Crystal  Space group  System  Functional  Remark  Theoretical widest gap near the Fermi level [eV]  Net spin moment of the cell [μB]  Largest spin moment on one atom [μB]
CdAlSbSe  R3m  Sn substituting for Sb, 1 in 16  HSE06  doubtful: the k-mesh, or the interpolation on it, may be too coarse  0.729  1  0.144